{"formula": "c-silicon", "case": "interstitial aluminum (Al_i), charge +2, spin 1/2, about Td symmetry, nucleus: Si with 4 Si at 2.36 to 2.43 Å and 1 Al at 2.48 Å, 2.48 Å from the atom with the most spin, mean of 4 alike", "xc": "DD-PBE0 on HSE06 geometries", "atomic spin population (Voronoi partitioning) [electrons]": 0.026}
{"formula": "4H-silicon carbide", "case": "substitutional fluorine impurity at the carbon site neighboring a carbon vacancy (FC–VC), 4H polytype, charge +2, spin 1/2, on the quasi-cubic site of C and the quasi-cubic site of C, about C1 symmetry, nucleus: F with 2 Si at 1.88 to 1.90 Å, part of the defect, 3.73 Å from the atom with the most spin", "xc": "HSE06", "atomic spin population (Voronoi partitioning) [electrons]": -0.004}
{"formula": "quartz (silica)", "sg": "P3221", "case": "substitutional magnesium impurity at the silicon site neighboring a substitutional phosphorus impurity at the silicon site (MgSi–PSi), charge 0, spin 1/2, about C1 symmetry, nucleus: Si with 4 O at 1.58 to 1.64 Å, 4.02 Å from the atom with the most spin", "xc": "HSE06", "remark": "HSE06, which gave the structure, may spread the hole too far", "atomic spin population (Voronoi partitioning) [electrons]": 0.000, "net s-electron spin within the atom's projector augmented-wave sphere [electrons]": -0.001, "p-projected spin magnetization within the atom's PAW sphere [electrons]": -0.001, "d-orbital spin population in the atom's PAW sphere [electrons]": 0.002}
{"formula": "m-hafnium oxide", "case": "interstitial iron (Fe_i), charge -1, spin 1/2, about C1 symmetry, nucleus: Fe with 4 O at 1.95 to 2.20 Å and 5 Hf at 2.55 to 2.74 Å, part of the defect and with the most spin", "xc": "HSE06", "atomic spin population (Voronoi partitioning) [electrons]": 1.595, "net s-electron spin within the atom's projector augmented-wave sphere [electrons]": 0.004, "p-projected spin magnetization within the atom's PAW sphere [electrons]": -0.008, "d-orbital spin population in the atom's PAW sphere [electrons]": 1.613}
{"formula": "beta-silicon nitride", "case": "substitutional boron impurity at the silicon site (BSi), charge 0, spin 1/2, about Cs symmetry, nucleus: Si with 4 N at 1.73 to 1.76 Å, 3.25 Å from the atom with the most spin, mean of 2 alike", "xc": "r²SCAN on HSE06 geometries", "atomic spin population (Voronoi partitioning) [electrons]": 0.000}